Pt(CH2) adsorbate on PtSi(011) with Si termination, indexed with axes b < a < c; r2SCAN+rVV10//rev-vdW-DF2 (remark: the same calculation in rev-vdW-DF2 missed its lab check); E_form (ref. Pt(s), CH4(g), H2(g)) 1.16 eV
substitutional nitrogen impurity (N_O) in an amorphous oxide of Ga and Zn in the atomic ratio 5:1, on a threefold O site with Ga neighbors at 1.82, 1.84 and 1.95 Å in the pristine host, Fermi energy at the conduction band edge, with respect to ½N2 and ½O2; DD-PBE0 (remark: a learned potential made the glass; not checked against measurements, and a related check on crystals missed; one site in one model; may include the glass's own relaxation); formation energy in charge state -1 2.86 eV
substitutional N at the O site in a-InGaZnO with In:Ga:Zn = 2:1:1, on a threefold O site with In neighbors at 2.02, 2.06 and 2.12 Å in the pristine host, Fermi energy at the conduction band edge, with respect to ½N2 and ½O2; HISS (remark: a learned potential made the glass; not checked against measurements, and a related check on crystals missed; a single hole may be bound too weakly; one site in one model); formation energy in charge state 0 4.86 eV
Ru(CH2C(CH)CH2) on the Ru(0001) surface; RPBE//rev-vdW-DF2 (remark: the same calculation in rev-vdW-DF2 missed its lab check); E_form (ref. Ru(s), CH4(g), H2(g)) 5.52 eV
Mo(HCl)(NH)Cl3/β-Mo2N(001) (mixed Mo/N termination); r2SCAN+rVV10//rev-vdW-DF2 (remark: the same calculation in rev-vdW-DF2 missed its lab check); ΔE_form (ref. Mo(s), HCl(g), NH3(g), H2(g)) -6.39 eV
SiHF2 adsorbed at the Ru/Si-terminated (110) face of CsCl-type RuSi; optB88-vdW//rev-vdW-DF2 (remark: the same calculation in rev-vdW-DF2 missed its lab check); ΔEf (vs. HF(g), SiH4(g), H2(g)) -3.82 eV
RhI_ads on rhodium (111); optB88-vdW//rev-vdW-DF2 (remark: the same calculation in rev-vdW-DF2 missed its lab check); E_form (ref. Rh(s), HI(g), H2(g)) -0.79 eV
BHOC(CH3)(CHC(CH3)(O))/Ir(111); optB88-vdW//rev-vdW-DF2 (remark: the same calculation in rev-vdW-DF2 missed its lab check; some starts fell apart, so it may be short-lived); reaction energy of formation from gaseous BH3, H2O, CH4 and H2 1.87 eV
CH3C(CH3)NC(CH3)N adsorbed on Cu(111); optB88-vdW//rev-vdW-DF2 (remark: the same calculation in rev-vdW-DF2 missed its lab check); ΔEf (vs. CH4(g), NH3(g), H2(g)) 4.98 eV
SiI3 adsorbed on Si-terminated ZrSi2(021) (axes c < a < b); r2SCAN+rVV10//rev-vdW-DF2 (remark: the same calculation in rev-vdW-DF2 missed its lab check; some starts fell apart, so it may be short-lived); ΔEf (vs. HI(g), SiH4(g), H2(g)) -3.64 eV
NbI2(ads) on NbSi2(10-12) with Si termination; optB88-vdW//rev-vdW-DF2 (remark: the same calculation in rev-vdW-DF2 missed its lab check; the surface itself rearranges); E_form (ref. Nb(s), HI(g), H2(g)) -3.87 eV
SiH3SiH2 adsorbed on Si-terminated hexagonal MoSi2(10-11); optB88-vdW//rev-vdW-DF2 (remark: the same calculation in rev-vdW-DF2 missed its lab check; a bond is so stretched that an adsorbate may be little more than its pieces; some starts fell apart, so it may be short-lived); formation energy relative to SiH4(g) and H2(g) -0.80 eV
substitutional nitrogen impurity (N_O) in an amorphous oxide of In and Zn in the atomic ratio 1:1, originally fourfold-coordinated O site, 1.95 Å to Zn, 2.07 Å to In, 2.08 Å to Zn, 2.14 Å to In, Fermi level at the bottom of the conduction band, ½N2 and ½O2 as references; HSE06 (remark: a learned potential made the glass; not checked against measurements, and a related check on crystals missed; one site in one model); formation energy in charge state +1 5.89 eV; formation energy in charge state -1 4.01 eV
CH3N(CH2)CHCN(CH3)CH3_ads on cobalt (0001); RPBE//rev-vdW-DF2 (remark: the same calculation in rev-vdW-DF2 missed its lab check); ΔEf (vs. CH4(g), NH3(g), H2(g)) 9.10 eV
CH3NH_ads on tungsten (110); rev-vdW-DF2 (remark: this method missed its lab check); ΔEf (vs. CH4(g), NH3(g), H2(g)) -0.46 eV
Ti(cyclo[CCHCHCHCHCH])(C6H6) adsorbed on Si-terminated C54-TiSi2(111); RPBE//rev-vdW-DF2 (remark: the same calculation in rev-vdW-DF2 missed its lab check); E_form (ref. Ti(s), CH4(g), H2(g)) 14.62 eV
CH3NH/TiN(100) with mixed N/Ti termination; RPBE//rev-vdW-DF2 (remark: the same calculation in rev-vdW-DF2 missed its lab check); ΔEf (vs. CH4(g), NH3(g), H2(g)) 1.17 eV
BC adsorbed on Ni-terminated δ-Ni2Si(100) (axes b < a < c); r2SCAN+rVV10//rev-vdW-DF2 (remark: the same calculation in rev-vdW-DF2 missed its lab check); ΔEf (vs. BH3(g), CH4(g), H2(g)) 1.52 eV
BCl adsorbed on Mo(110); RPBE//rev-vdW-DF2 (remark: the same calculation in rev-vdW-DF2 missed its lab check); ΔEf (vs. BH3(g), HCl(g), H2(g)) -1.97 eV
amorphous InGaZnO4 (quenching rate = 270 K/ps) with one O atom replaced by N, O site with Ga–O = 1.89 Å and Zn–O = 2.04, 2.04, 2.10 Å before defect formation, EF = E_CBM, chemical potentials from ½N2 and ½O2; r2SCAN (remark: a learned potential made the glass; not checked against measurements, and a related check on crystals missed; one site in one model; may include the glass's own relaxation); formation energy in charge state +1 5.16 eV; formation energy in charge state -1 4.29 eV
N2 molecule at an interstitial site in amorphous InGaZnO with an In:Ga:Zn ratio of 3:1:1, at a void-edge site hosting molecular N2 at q = 0, neither N coordinated to a metal, EF = EC, N2 gas reference; r2SCAN (remark: a learned potential made the glass; not checked against measurements; without dispersion; one site in one model); formation energy in charge state 0 0.71 eV
interstitial fluorine in amorphous indium gallium zinc oxide (In:Ga:Zn = 10:1:1), at a site where it rests at charge -1 as a fluoride ion, with F bonded to In at 2.20 Å, Ga at 2.22 Å, In at 2.25 Å, In at 2.47 Å, Fermi level at the conduction band minimum, against ½F2; HISS (remark: a learned potential made the glass; not checked against measurements; one site in one model; includes a lasting rearrangement of the glass); formation energy in charge state -1 -3.16 eV
V_O in a-In-Ga-Zn-O (In:Ga:Zn = 1:4:1), site-averaged, EF at the CBM, relative to ½O2; DD-PBE0 (remark: a learned potential made the glass; not checked against measurements; some of its traps are shallow in r2SCAN, and may ionise in a larger cell); formation energy in charge state 0 3.80 eV
N_ad on the Al/Ni-terminated (110) facet of NiAl; RPBE//rev-vdW-DF2 (remark: the same calculation in rev-vdW-DF2 missed its lab check); formation energy relative to NH3(g) and H2(g) 0.94 eV
Ni(cyclo[C(CHCH3)CHCHCHCH]) adsorbed on Ni/Si-terminated NiSi(111); rev-vdW-DF2 (remark: this method missed its lab check); E_form (ref. Ni(s), CH4(g), H2(g)) 4.92 eV
substitutional Cl at the O site in a-InGaZnO with In:Ga:Zn = 3:2:1, fourfold-coordinated O site, originally 1.88 Å from Ga, 1.98 Å from Zn, 2.36 and 2.58 Å from two In, Fermi level at the bottom of the conduction band, ½Cl2 and ½O2 as references; r2SCAN (remark: a learned potential made the glass; not checked against measurements; one site in one model); formation energy in charge state +1 1.07 eV
interstitial H near the interface of ZrO2/SiO2 on Si(001), 1.0 Å into the Si from interface 1, the upper (001) face of Si against SiO2, bonded to 2 Si at charge +1, bonded to 1 Zr at charge -1, Fermi level at the VBM of Si, against H2 molecules; HSE06 (remark: one site in one model; not checked against measurements); defect formation energy in charge state +1 0.51 eV
peroxide O-O dimer (self-trapped holes, defect charge +2) in amorphous In-Ga-O (2:1 In:Ga), localized within a few Å of an O site at the valence band maximum, originally coordinated by two Ga (1.86, 1.87 Å) and one In (2.15 Å), Fermi level at the CBM, referenced to the pristine film; DD-PBE0 (remark: a learned potential made the glass; not checked against measurements, and a related check on crystals missed; one site in one model); formation energy in charge state +2 3.30 eV
interstitial F in amorphous In-Ga-Zn oxide (In:Ga:Zn = 1:3:6), at a site where it rests at charge -1 as a fluoride ion, with F bonded to Zn at 2.00 Å, Zn at 2.19 Å, Zn at 2.26 Å, Fermi level at the conduction band minimum, against ½F2; r2SCAN (remark: a learned potential made the glass; not checked against measurements; one site in one model); formation energy in charge state -1 -3.27 eV
CH3NH/HfSi(210) (Si termination, lattice parameters b < c < a); r2SCAN+rVV10//rev-vdW-DF2 (remark: the same calculation in rev-vdW-DF2 missed its lab check); ΔEf (vs. CH4(g), NH3(g), H2(g)) 0.25 eV
O vacancy near the interface of orthorhombic Hf0.5Zr0.5O2(100) on amorphous SiO2, 1.9 Å into the amorphous SiO2 from interface 1, at a site bonded to 2 Si, Fermi level at the VBM of orthorhombic Hf0.5Zr0.5O2, against O2 molecules; HSE06 (remark: one site in one model; not checked against measurements); defect formation energy in charge state +1 3.72 eV; defect formation energy in charge state 0 4.87 eV
an O vacancy near the interface of amorphous HfO2 on amorphous InGaZnO4, 4.4 Å into the amorphous HfO2 from interface 2, at a site bonded to 3 Hf, Fermi level at the VBM of amorphous InGaZnO4, against O2 molecules; HSE06 (remark: one site in one model; not converged with the cell's size; a lower structure may be missing; not checked against measurements); defect formation energy in charge state +2 -2.12 eV